Computed values

TiSe (space group Pnma), (001) surface, 9.4 Å film by PET-OMAD-S (machine-learned potential) => surface energy 1.03 J/m2
tetragonal LiFeAs (space group P4/nmm), (100) face, d_slab = 7.6 Å by PBEsol (remark: doubtful: it includes the strain energy of another functional's geometry) => surface energy 1.38 J/m2
ZnTlGaO4 (space group R3m), (11-20) surface, 8.5 Å film by SevenNet-0+D3(BJ) (machine-learned potential) => surface energy 1.01 J/m2
orthorhombic Nb2AsP (space group Imm2), (010) face, d_slab = 3.4 Å by optB88-vdW => surface energy 1.91 J/m2
trigonal CdHgTe2 (space group P3m1), (11-20) face, d_slab = 6.9 Å by PBEsol => surface energy 0.21 J/m2
tetragonal BaSrHf2O6 (space group I-42m), (100) face, d_slab = 5.9 Å by MACE-MPA-0 (machine-learned potential) => surface energy 0.97 J/m2
orthorhombic RbRu2Ge2 (space group Fddd), (010) face, d_slab = 5.3 Å by MACE-MPA-0 (machine-learned potential) => surface energy 0.91 J/m2
orthorhombic ScTaB2 (space group Pmn2_1), (100) face, d_slab = 7.8 Å by PBEsol => surface energy 2.90 J/m2
L12 Fe3Pt, (111) face, d_slab = 6.4 Å by MEAM (force field) => surface energy 2.32 J/m2
MoCrSi2 (space group P21), (001) surface, 14.1 Å film by r2SCAN+rVV10 (remark: doubtful: it includes the strain energy of another functional's geometry) => surface energy 2.58 J/m2
rhombohedral TaNbC2 (space group R-3m), (11-20) face, d_slab = 7.9 Å by PET-OMat-S (machine-learned potential) => surface energy 2.84 J/m2
tetragonal PrSbTe (space group P4/nmm), (100) face, d_slab = 4.4 Å by PBE => surface energy 0.45 J/m2
Fe3Ge (space group P63/mmc), (0001) surface, 4.0 Å film by SevenNet-l3i5 (machine-learned potential) => surface energy 1.18 J/m2
rhombohedral CoAg (space group R-3m), (10-10) face, d_slab = 4.6 Å by EAM (force field) => surface energy 1.30 J/m2
monoclinic ZnSnAsP (space group Cc), (010) face, d_slab = 8.1 Å by r2SCAN+rVV10 => surface energy 0.85 J/m2
cubic VCo2Al (space group Fm-3m), (110) face, d_slab = 4.0 Å by WC (remark: doubtful: it includes the strain energy of another functional's geometry) => surface energy 2.50 J/m2
orthorhombic Al2PAs (space group Pmn2_1), (110) face, d_slab = 10.2 Å by PET-OMat-S (machine-learned potential) => surface energy 0.69 J/m2
tetragonal Cr2In (space group I4/mmm), (110) face, d_slab = 8.5 Å by r2SCAN+rVV10 (remark: doubtful: it includes the strain energy of another functional's geometry) => surface energy 1.72 J/m2
hexagonal InSn (space group P6_3/mmc), (10-10) face, d_slab = 15.9 Å by MACE-MPA-0 (machine-learned potential) => surface energy 0.34 J/m2
PtPdSi2 (space group Pmc21), (010) surface, 18.3 Å film by vdW-DF (remark: doubtful: it includes the strain energy of another functional's geometry) => surface energy 1.69 J/m2
wurtzite BP (space group P6_3mc), (10-10) face, d_slab = 5.5 Å by PBE (remark: doubtful: it includes the strain energy of another functional's geometry) => surface energy 1.47 J/m2
TlBiS2 (space group R-3m), (11-20) surface, 4.1 Å film by rSCAN (remark: doubtful: it includes the strain energy of another functional's geometry) => surface energy 0.20 J/m2
rhombohedral AgAl (space group R-3m), (11-20) face, d_slab = 5.8 Å by PBE (remark: doubtful: it includes the strain energy of another functional's geometry) => surface energy 0.79 J/m2
B2 TiRu, (110) face, d_slab = 6.5 Å by r2SCAN (remark: doubtful: it includes the strain energy of another functional's geometry) => surface energy 2.82 J/m2
tetragonal Cu2ScN2I (space group I-4m2), (100) face, d_slab = 4.0 Å by PBE => surface energy 0.28 J/m2
tetragonal InAlN2 (space group I-42d), (110) face, d_slab = 5.0 Å by PET-MAD-S 1.6+D3(BJ) (machine-learned potential) => surface energy 2.19 J/m2
tetragonal Hf2Au (space group I4/mmm), (001) face, d_slab = 11.7 Å by LDA (remark: doubtful: it includes the strain energy of another functional's geometry) => surface energy 3.00 J/m2
AlCu (space group P-6m2), (11-20) surface, 9.7 Å film by PET-OMat-S (machine-learned potential) => surface energy 1.20 J/m2
FeCo2 (space group P-6m2), (11-20) surface, 3.7 Å film by PET-OMat-S (machine-learned potential) => surface energy 2.47 J/m2
tetragonal BaNiS2 (space group P4/nmm), (100) face, d_slab = 8.7 Å by SevenNet-l3i5 (machine-learned potential) => surface energy 0.42 J/m2
orthorhombic GaAl4As5 (space group Imm2), (100) face, d_slab = 4.0 Å by CHGNet 0.3.0+D3(BJ) (machine-learned potential) => surface energy 0.66 J/m2
orthorhombic FeCoNi2 (space group Pmm2), (110) face, d_slab = 4.1 Å by MEAM (force field) => surface energy 1.80 J/m2